DFT results

According to HSE06 hybrid DFT, substitutional Ge on the N site in wurtzite gallium nitride (charge 0, spin 1/2, about C1 symmetry, nucleus: Ga with 4 N at 1.92 to 1.95 Å, 5.01 Å from the atom with the most spin) (remark: the isotropic part lacks core polarization) has a ⁶⁹Ga isotropic hyperfine coupling of 19.2 MHz and a ⁶⁹Ga anisotropic hyperfine parameter b (A∥ = a + 2b) of 3.19 MHz.
According to DD-PBE0 on HSE06 geometries, a complex of H in an interstitial position and F in an interstitial position in monoclinic InGaZnO4 (IGZO) (No. 10) (Ga and Zn ordered in rows, charge +1, spin 1/2, about C1 symmetry, nucleus: Ga with 5 O at 1.88 to 2.07 Å, 1.91 Å from the atom with the most spin) (remark: a lower, rearranged state exists; the isotropic part lacks core polarization) has a ⁶⁹Ga isotropic hyperfine coupling of -99.3 MHz and a ⁶⁹Ga anisotropic hyperfine parameter b (A∥ = a + 2b) of -2.71 MHz.
At the DD-PBE0 on HSE06 geometries level, Ni on Ga's site in β-Ga2O3 (C2/m) (charge -1, spin 1, on the Ga site with 6 O at a mean 2.00 Å, about Cs symmetry, nucleus: Ga with 4 O at 1.80 to 1.88 Å, 3.35 Å from the atom with the most spin, mean of 2 alike) (remark: the isotropic part lacks core polarization) shows a ⁶⁹Ga isotropic hyperfine coupling of 6.80 MHz and a ⁶⁹Ga anisotropic hyperfine parameter b (A∥ = a + 2b) of 0.60 MHz.